Calculated properties

We ran PBEsol on Ba2CuZnO4 in P4/mmm and found that its stiffness matrix element C33 is 106.3 GPa, its stiffness matrix element C44 is 11.77 GPa, its isotropic Poisson ratio (VRH) is 0.342, its longitudinal sound velocity vl (polycrystalline) is 4.366 km/s, its transverse wave speed cT in a polycrystalline solid is 2.139 km/s and its Debye characteristic temperature from elastic data is 277.9 K. When ordered Hf0.25Zr0.5Ti0.25O2 in #111 ((100) plane strained biaxially by +1%, remaining dimensions unchanged) is calculated with HSE06, the calculated band gap is 5.08 eV. We ran PBEsol on ordered Ta0.5Nb0.5V2 in #216 (at the lattice parameters of ZrNbV4) (remark: without LO-TO splitting) and found that its top zone-centre optical mode is 335 cm^-1. When Ti2TaAl5 in Pmm2 is calculated with rev-vdW-DF2, the ΔEf is -0.36 eV/atom.